DFT results

Sn2CdMg3O8 (space group C2/m), neutral Mg vacancy (4-fold site), 28-atom cell
functional: DFT-LDA
remark: doubtful: the moment doesn't fit the electron count, so bands are partly filled on this k-mesh
total magnetic moment per cell: 1.057 μB
max. atomic spin moment ms: 0.304 μB

PbRb4Br6 (space group R-3c), neutral Rb vacancy (6-fold site), 44-atom cell
functional: BEEF-vdW
total magnetic moment per cell: 1.001 μB
max. atomic spin moment ms: 0.069 μB

EuRbAsS3 (space group P21/c), neutral Rb self-interstitial, 24-atom cell
functional: DFT (PBEsol)
total magnetic moment per cell: 27 μB
max. atomic spin moment ms: 6.692 μB

WLuO4Cl (space group P-1), neutral Lu vacancy, 42-atom cell
functional: DFT-LDA
total magnetic moment per cell: 1 μB
max. atomic spin moment ms: 0.339 μB

Mo3WS4Te4 (space group Pmm2), neutral Mo on the Te site (next to 3 Mo), 24-atom cell
functional: SCAN+rVV10
total magnetic moment per cell: 2.002 μB
max. atomic spin moment ms: 1.737 μB

Al4CO4 (space group Cmc21), Pb replacing Al (site 3 of 3), 6.25% Pb
functional: r2SCAN+rVV10
total magnetic moment per cell: 1 μB
max. atomic spin moment ms: 0.333 μB

InAl2P2As (space group Cm), neutral Al vacancy (next to 2 As and 2 P), 36-atom cell
functional: r2SCAN+rVV10
remark: doubtful: the moment doesn't fit the electron count, so bands are partly filled on this k-mesh
total magnetic moment per cell: 2.883 μB
max. atomic spin moment ms: 0.384 μB

Sc4NiIn3 (space group P4/mmm), Ga substituting for In (site 1 of 2), 1 in 12
functional: r2SCAN meta-GGA
remark: doubtful
total magnetic moment per cell: 3.745 μB

CeN (space group Fm-3m), neutral Ce vacancy, 32-atom cell
functional: r2SCAN meta-GGA
remark: doubtful: the cells may be in different spin or electronic states, so their differences needn't come from the stated change
total magnetic moment per cell: 9.086 μB

SrV2O5 (space group Pmmn), Cr substituting for V, 1 in 8
functional: LDA+U
total magnetic moment per cell: 1 μB
max. atomic spin moment ms: 2.015 μB

NbLiO2 (space group P63/mmc), Sc replacing Nb, 1 in 8
functional: DFT-LDA
total magnetic moment per cell: 0.072 μB
max. atomic spin moment ms: 0.013 μB

ZnCdSc4O8 (space group F-43m), neutral Sc vacancy, 28-atom cell
functional: r2SCAN meta-GGA
total magnetic moment per cell: 3 μB
max. atomic spin moment ms: 0.552 μB

TiCaO3 (space group Imma), neutral O vacancy (4-fold site), 40-atom cell
functional: SCAN+rVV10
remark: doubtful: the moment doesn't fit the electron count, so bands are partly filled on this k-mesh
total magnetic moment per cell: 1.699 μB
max. atomic spin moment ms: 0.261 μB

Fe5Si3 (space group P63/mcm)
functional: r2SCAN meta-GGA
remark: doubtful
total magnetic moment per cell: 37.63 μB

Al2FeLiO6 (space group C2/m), Mn replacing Fe, 1 in 5
functional: PBEsol+U
remark: not the ground state
total magnetic moment per cell: 14 μB
max. atomic spin moment ms: 2.895 μB

GaSe, neutral Ga on the Se site in a sheet, 36-atom cell
functional: r2SCAN meta-GGA
total magnetic moment per cell: 1 μB
max. atomic spin moment ms: 0.171 μB

Ga2S2Te (space group I41md), Br replacing Te, 1 in 6
functional: r2SCAN meta-GGA
total magnetic moment per cell: 1 μB
max. atomic spin moment ms: 0.136 μB

Rb2NaAlH6 (space group Fm-3m), neutral H interstitial, 40-atom cell
functional: r2SCAN meta-GGA
total magnetic moment per cell: 1 μB
max. atomic spin moment ms: 0.062 μB

La2O3 (space group R-3), Sr replacing La (site 2 of 3), 1 in 12
functional: WC
total magnetic moment per cell: 0.976 μB
max. atomic spin moment ms: 0.132 μB

AuKTe (space group P63/mmc), Pb replacing Au, 12.5% Pb
functional: DFT (PBEsol)
remark: doubtful: the moment doesn't fit the electron count, so bands are partly filled on this k-mesh
total magnetic moment per cell: 0.556 μB
max. atomic spin moment ms: 0.134 μB

MgCN2 (space group R-3m), Se substituting for N, 1 in 32
functional: DFT (PBEsol)
total magnetic moment per cell: 1 μB
max. atomic spin moment ms: 0.152 μB

Sn3Si4Ge7 (space group R3), neutral Ge vacancy (site 2 of 3), 28-atom cell
functional: BLYP
remark: doubtful: a label or description may not fit the structure that was computed
total magnetic moment per cell: 0.475 μB
max. atomic spin moment ms: 0.093 μB

RuLaBa2O6 (space group R-3), neutral La on the Ba site, 30-atom cell
functional: DFT (PBEsol)
remark: not the ground state
total magnetic moment per cell: 8 μB
max. atomic spin moment ms: 1.538 μB

PdCr2Te6, neutral Cr vacancy in a sheet, 36-atom cell
functional: r2SCAN+rVV10
remark: doubtful: the moment doesn't fit the electron count, so bands are partly filled on this k-mesh
total magnetic moment per cell: 18.45 μB
max. atomic spin moment ms: 3.132 μB

Ga3In5Se8 (space group P3m1), Zn replacing In (site 5 of 5), 1 in 15
functional: r2SCAN+D3(BJ)
remark: doubtful
total magnetic moment per cell: 0.125 μB
max. atomic spin moment ms: 0.014 μB

Pb2Cd2RbCs3 (space group Pm), Tl replacing Pb (site 2 of 2), 1 in 8
functional: DFT (PBEsol)
total magnetic moment per cell: 1 μB
max. atomic spin moment ms: 0.113 μB

KLa2TaO6 (space group R3), Sr substituting for K, 1 in 4
functional: DFT (PBEsol)
total magnetic moment per cell: 0.926 μB
max. atomic spin moment ms: 0.182 μB

Al3GaB2P6 (space group C2), Ge replacing P (next to 2 Al and 2 B), 1 in 18
functional: r2SCAN meta-GGA
total magnetic moment per cell: 1 μB
max. atomic spin moment ms: 0.148 μB

ZrPbO3 (space group Imma), Au replacing Pb, 1 in 8
functional: AM05
remark: doubtful: the moment doesn't fit the electron count, so bands are partly filled on this k-mesh
total magnetic moment per cell: 0.764 μB
max. atomic spin moment ms: 0.202 μB

CdBaOSe (space group P63mc), In replacing Cd, 1 in 8
functional: DD-RSH-CAM
remark: doubtful
total magnetic moment per cell: 0.000 μB
max. atomic spin moment ms: 0.000 μB

monoclinic wolframite NbScO4, Gd replacing Sc, 1 in 4
functional: r2SCAN meta-GGA
total magnetic moment per cell: 7 μB
max. atomic spin moment ms: 6.815 μB

Zr2La2O7 (space group Fd-3m), Gd replacing La, 1 in 8
functional: r2SCAN meta-GGA
total magnetic moment per cell: 7 μB
max. atomic spin moment ms: 6.747 μB